Simulation summary

Crystal  Symmetry  System  Functional  Remark  Result
Ti3Ir2NiGa2Si  Amm2  -  r2SCAN  -  bulk modulus 194 GPa
BaSrLa2Cu2S6  Amm2  -  PBEsol  -  cell volume per atom 23 Å3/atom
Sc4Ni4GaSi3  P2/m  -  r2SCAN+rVV10  doubtful: it includes the strain energy of another functional's geometry  enthalpy of mixing ΔH_mix from the Imma end members ScNiGa and ScNiSi 4.043 meV per atom
TaMo8  I4/mmm  (100)-oriented surface, 9.4 Å slab  HSE06  -  WF 3.8 eV
SnHfGe2O7  C2  Ga substituting for Ge, 16.7% Ga  SCAN+rVV10  -  total magnetization of the cell 1 Bohr magnetons; maximum spin magnetic moment on a single atom 0.352 Bohr magnetons
tetragonal PbTiO3  -  point defect Sb_Pb, 1 in every 8 substituted  r2SCAN  -  lattice constant a 3.862 Å; c-axis lattice parameter 4.407 Å; average of the 8 shortest interatomic distances from the doping site 2.539 Å; per-atom volume change ΔV/V0 -0.771 %
HgZn3Se2Te2  P3m1  point defect In_Zn (next to 4 Se), 1 in every 12 substituted  r2SCAN  doubtful: the moment doesn't fit the electron count, so bands are partly filled on this k-mesh  total magnetization of the cell 0.667 Bohr magnetons; maximum spin magnetic moment on a single atom 0.164 Bohr magnetons
RbHS  P21/m  point defect V_H^{0}, 36 atoms/cell  PBEsol  -  average outward movement of the atoms coordinating the defect site -0.034 Å; maximum host-atom displacement 0.060 Å
In2S2Se  -  point defect Sb_Se in a sheet, x_Sb = 25%  r2SCAN  -  distance between the outermost atomic planes 6.371 Å; average of the 6 shortest interatomic distances from the doping site 3.002 Å; areal strain based on area per atom 0.074 %
MgAl2S4  I-42m  -  PBEsol  -  bulk modulus 44 GPa
ordered Nb3Te0.5Se0.5  Pm-3  -  mBEEF  -  DOS within ~0.4 eV of EF 0.517 states/eV per atom; enthalpy of mixing ΔH_mix from the Pm-3n end members Nb3Te and Nb3Se 17.78 meV per atom
Mg3Hf3Zr  P63/m  -  PBEsol  -  DOS within ~0.4 eV of EF 0.847 states/eV per atom
Ag2CuSnSe4  I-4  -  PBEsol  -  lowest q = 0 optical phonon frequency ν_opt (minus sign if imaginary) 35.22 1/cm
MoGaO3  C2/c  (001)-oriented surface, 7.8 Å slab  PBEsol  not the ground state  magnetic moment 0.2 μ_B/atom
Ta4Ru5Zn  P4/mmm  -  vdW-DF3-opt1  doubtful  DOS within ~0.2 eV of EF 0.853 states/eV per atom
KCN6O2  P-1  -  PBEsol  -  θD from the mean sound velocity 264.9 K
La2Ni2Au  Cmmm  -  optB86b-vdW  doubtful: it includes the strain energy of another functional's geometry  formation enthalpy -0.6 eV per atom
Au2Al  Pnma  (100) surface, 13.6 Å film  PBEsol  -  WF 4.7 eV
Sr2Ir3AgGe4  C222  point defect V_Ir^{0} (4-fold site), 30 atoms/cell  MS-B86bl  -  DOS within ~0.4 eV of EF 0.558 states/eV per atom
SrMg2SnSi  I4mm  point defect Ge_Sn, 1 in every 5 substituted  HSE06  -  DOS within ~0.4 eV of EF 0.244 states/eV per atom
LaZr2Ga2  I4/mmm  -  r2SCAN  -  DOS within ~0.4 eV of EF 1.073 states/eV per atom
BaNiGa3  I4mm  (100) surface, 4.4 Å film  r2SCAN  -  DOS within ~0.2 eV of EF 0.836 states/eV per atom
Mn2Fe4PdNi5  P2/m  Re substituting for Mn, 1 in 4  r2SCAN  -  DOS within ~0.4 eV of EF 0.660 states/eV per atom; spin polarisation near the Fermi level -28.45 %; total magnetization of the cell 41.81 Bohr magnetons; maximum spin magnetic moment on a single atom 3.811 Bohr magnetons
In2AlGa3P6  Cm  -  PBEsol  doubtful  electron effective mass 0.23 m₀
ordered Ta2W2.5Mo0.5  P4/mmm  point defect Hf_Ta (site 1 of 2), 1 in every 16 substituted  MACE-MPA-0 (machine-learned potential)  -  ΔE_sub 0.7 eV
Pt2PdSi4  R-3m  point defect Ag_Pt, 1 in every 8 substituted  PBEsol  -  DOS within ~0.4 eV of EF 0.323 states/eV per atom
Sc4BBr3Cl2  C2/m  (010)-oriented surface, 7.2 Å slab  r2SCAN  -  calculated band gap 0.0 eV
K2BaTa3O9  P-3m1  point defect Nb_Ta (site 2 of 2), 1 in every 6 substituted  LAK  -  DOS within ~0.4 eV of EF 0.147 states/eV per atom
Hf4Co7Ge6  Im-3m  point defect Ni_Co (6-fold site), 1 in every 14 substituted  r2SCAN+rVV10  -  ΔE_sub 0.1 eV
TaH2  -  (111) film, about 10 Å thick, with N for the outermost H  PBEsol  -  DOS within ~0.2 eV of EF 0.436 states/eV per atom
TaMo2ReSe8  Pmm2  point defect Sb_Mo (site 2 of 2), 1 in every 4 substituted  r2SCAN+rVV10  -  lattice constant a 3.402 Å; length of lattice vector b 12.74 Å; c-axis lattice parameter 5.927 Å; average of the 6 shortest interatomic distances from the doping site 2.685 Å; per-atom volume change ΔV/V0 3.777 %
Mg7PdC4  Amm2  pair in the middle configuration  PBEsol+SOC  doubtful: it includes the strain energy of another functional's geometry  pair binding energy (negative = bound) -0.646 eV